DFT results

crystal  symmetry  functional  result
monoclinic B₅Ba₂LiO₁₀  P2₁/m, #11  r2SCAN  ΔH_f -2.8 eV atom⁻¹
monoclinic Br₄Cs₂F₂Ta  C2/m, #12  r²SCAN+rVV10  cesium electric field gradient (V_zz) -1.95 ×10²¹ V/m²; asymmetry parameter η of the Cs EFG tensor 0.66; Cs quadrupolar coupling magnitude 0.162 MHz; highest-frequency Cs NQR line 0.033 MHz; tantalum electric field gradient (V_zz) -25.0 ×10²¹ V/m²; asymmetry parameter η of the Ta EFG tensor 0.07
Ti3SCl7  P3  r²SCAN+U+rVV10  E above hull 12 meV atom⁻¹; density ρ 2.79 g/cm^3
orthorhombic La₃MgO  Pmmm, #47  r²SCAN+rVV10  DOS at the Fermi level 0.88 per eV per atom
cubic Nb₃O₁₂Sr₄V  Im-3m, #229  r²SCAN+U  bulk elastic modulus 170 GPa
tetragonal GeNi₂Pt₂Si  P4mm, #99  r2SCAN  volume-normalized absorption cross section of a small nanosphere in water (400–700 nm) 15 μm²/μm³; volume-normalized absorption cross section of a small nanosphere in water (700–1350 nm) 4.7 μm²/μm³
monoclinic strontium zinc tungstate  -  r2SCAN  average volume of strontium atoms by Bader partitioning 15.8 Å^3; average volume of zinc atoms by Bader partitioning 8.4 Å^3; average volume of tungsten atoms by Bader partitioning 8.4 Å^3; average volume of oxygen atoms by Bader partitioning 12.8 Å^3
Rb4BiPa3O12  Im-3m  r2SCAN  avg. Bader charge (Rb) 0.84 e; avg. Bader charge (Bi) 2.56 e; avg. Bader charge (Pa) 2.96 e; avg. Bader charge (O) -1.23 e
tetragonal HfMgRh₂  P4/mmm, #123  r2SCAN  ΔH_f -0.9 eV atom⁻¹
cubic CoCrGeMn  F-43m, #216  r2SCAN  avg. Bader charge (Cr) 0.59 e; avg. Bader charge (Mn) 0.04 e; avg. Bader charge (Co) -0.21 e; avg. Bader charge (Ge) -0.42 e
tetragonal PbSr₃Te₄  P4/mmm, #123  r²SCAN+rVV10  electron density-of-states effective mass 0.58 m0; electron effective density of states (Nc) at 300 K 1.1e+19 per cm³; gap to the next-higher conduction band 0.30 eV; m_h 0.27 m0; m_h* (DOS) 1.1 m0; VB effective density of states at 300 K 2.9e+19 per cm³
orthorhombic C₂H₈N₂O₃  Pna2₁, #33  r²SCAN+rVV10  occupation n_2p per N atom 2.7; nitrogen 2p band centre (filled states only, valence band top at zero) -7.14 eV
rhombohedral BaFPt  R-3m, #166  r2SCAN  shortest Pt–Pt distance 2.53 angstrom; minimum barium–fluorine bond distance d_min 2.69 angstrom
orthorhombic InPdZn  Cmcm, #63  r2SCAN  Re(ε) at 633 nm -4.8; imaginary part of the relative permittivity at 633 nm 17
VRhAs  P-62m  r2SCAN  calculated bandgap energy 0.0 eV
Ag2Mg3Cl8  C2/m  r2SCAN  minimum magnesium–chlorine bond distance d_min 2.46 angstrom; minimum silver–chlorine bond distance d_min 2.58 angstrom